Formula; Space group; Method; Result
ordered CdSe0.2Te0.8; R3m, rhombohedral; PET-OMAD-S (machine-learned potential); "elastic stiffness coefficient c44 11.94 GPa; VRH Poisson's ratio 0.350; isotropic aggregate V_P 3.210 km/s; v_t (polycrystal) 1.542 km/s; θ_D from the mean sound velocity 161.0 K"
Cd2AsBr; P3m1; HSE06; theoretical band gap E_g 0.00 eV